Computed values

CaMgFe4O8 in R3m | GGA-PBE | mass density: 4.349 g/cc | average nearest-neighbour interatomic distance: 1.973 angstrom | lattice parameter a: 5.967 angstrom | c lattice constant: 15.44 angstrom | mean bond length between the Mg site and its 4 nearest neighbours: 1.998 angstrom
Ba2GaFeO4F2 in #139 | LDA | mass density: 6.684 g/cc | lattice parameter a: 5.488 angstrom | mean bond length between the Fe site and its 6 nearest neighbours: 1.992 angstrom